First-principles data

SevenNet-0 (machine-learned potential) run on Zr4InC2Se [P-6m2, hexagonal] finished: softest optical mode frequency at q = 0 (negative if unstable) = 54.13 cm⁻¹
CHGNet 0.3.0 (machine-learned potential) run on Gd2BiO2 [I4/mmm, tetragonal], under biaxial strain of +1% in the (001) plane finished: softest optical mode frequency at q = 0 (negative if unstable) = 28.31 cm⁻¹
HISS run on Zn5AgSi [P4/mmm, tetragonal] finished: softest optical mode frequency at q = 0 (negative if unstable) = 80.55 cm⁻¹
r2SCAN+D3(BJ) run on Pt5S3Se5Te2 [P3m1, trigonal], -3% equibiaxial strain in (0001), other strain components zero finished: softest optical mode frequency at q = 0 (negative if unstable) = 15.44 cm⁻¹
DFT (r2SCAN) run on half-Heusler ZrRuTe, +1.6% [111] uniaxial strain finished: softest optical mode frequency at q = 0 (negative if unstable) = 173.8 cm⁻¹
MACE-MPA-0 (machine-learned potential) run on Ti2Bi5S12 [C2/m] finished: softest optical mode frequency at q = 0 (negative if unstable) = 22.34 cm⁻¹
hybrid DFT (HSE06) run on Cs2RbTlCl4 [I4/mmm, tetragonal], +1% [001] uniaxial strain finished: softest optical mode frequency at q = 0 (negative if unstable) = -49.37 cm⁻¹
DFT (r2SCAN) run on Na2CuGaF6 [C2/m, monoclinic] finished: softest optical mode frequency at q = 0 (negative if unstable) = 16.35 cm⁻¹, mean clamped-ion dielectric constant = 2.099, orientationally averaged refractive index in the long-wavelength limit = 1.449
DFT (r2SCAN) run on RhAs2 [P2_1/c, monoclinic] finished: softest optical mode frequency at q = 0 (negative if unstable) = 103.3 cm⁻¹, κl,avg (300 K) = 28.27 W/mK, Tr(κL)/3 at room temperature with zero isotopic mass variance = 28.27 W/mK
DFT (r2SCAN) run on BaMg2P2 [I4/mmm, tetragonal] finished: softest optical mode frequency at q = 0 (negative if unstable) = 56.08 cm⁻¹, κl,avg (300 K) = 4.057 W/mK, κL (⊥ c, 300 K) = 5.170 W/mK, c-axis lattice thermal conductivity at room temperature = 1.830 W/mK, Tr(κL)/3 at room temperature with zero isotopic mass variance = 4.164 W/mK
DFT (r2SCAN) run on Al2PSbO8 [Cmmm] finished: softest optical mode frequency at q = 0 (negative if unstable) = 180.2 cm⁻¹, mean clamped-ion dielectric constant = 3.530, orientationally averaged refractive index in the long-wavelength limit = 1.879
hybrid DFT (HSE06) run on ZrPd3 [I4/mmm] finished: softest optical mode frequency at q = 0 (negative if unstable) = 134.4 cm⁻¹
DFT (PBEsol) run on NbMo2Si6 [C222, orthorhombic], under biaxial strain of +1% in the (001) plane finished: softest optical mode frequency at q = 0 (negative if unstable) = 175.5 cm⁻¹
DFT (PBEsol) run on Mn2GeSe4 [Cmmm] (remark: not the ground state) finished: softest optical mode frequency at q = 0 (negative if unstable) = 67.46 cm⁻¹
PET-OMAD-S (machine-learned potential) run on In2Al5As6P [R3m, rhombohedral] finished: softest optical mode frequency at q = 0 (negative if unstable) = 30.15 cm⁻¹
PET-OMAD-S (machine-learned potential) run on Pt2Ge2TeS [P2_1, monoclinic] finished: softest optical mode frequency at q = 0 (negative if unstable) = 84.47 cm⁻¹
PET-OMat-S (machine-learned potential) run on Ag2HgSnSTe3 [Cm, monoclinic], at 6 gigapascals finished: softest optical mode frequency at q = 0 (negative if unstable) = 20.22 cm⁻¹
DFT (r2SCAN) run on D03 Fe3Ga [Fm-3m], at 4 GPa finished: softest optical mode frequency at q = 0 (negative if unstable) = 190.0 cm⁻¹
DFT (r2SCAN) run on ilmenite-type MgGeO3, -2% [0001] uniaxial strain finished: softest optical mode frequency at q = 0 (negative if unstable) = 208.7 cm⁻¹, mean clamped-ion dielectric constant = 3.388, orientationally averaged refractive index in the long-wavelength limit = 1.841, Δn (ne − no) = -0.092 [expt.: unstrained MgGeO3 (phase not stated): refractive index 1.755 (at 589 nm, middle principal value)]
MACE-MPA-0 (machine-learned potential) run on Y3NiCu2Al3 [P-62m, hexagonal] finished: softest optical mode frequency at q = 0 (negative if unstable) = 107.3 cm⁻¹
HSE06+D3 run on tellurobismuthite (Bi2Te3), -3.6% [1-100] uniaxial strain finished: softest optical mode frequency at q = 0 (negative if unstable) = 37.96 cm⁻¹
hybrid DFT (HSE06) run on NaBeP [P4/nmm, tetragonal] finished: softest optical mode frequency at q = 0 (negative if unstable) = 154.6 cm⁻¹
r2SCAN+D3(BJ) run on InGa3Te3S [P3m1], +1% biaxial strain in the (0001) plane finished: softest optical mode frequency at q = 0 (negative if unstable) = 17.50 cm⁻¹
DFT (r2SCAN) run on Pt2CoAl3 [P4/mmm, tetragonal], [110] axis strained by +1.5%, remaining dimensions unchanged finished: softest optical mode frequency at q = 0 (negative if unstable) = 47.30 cm⁻¹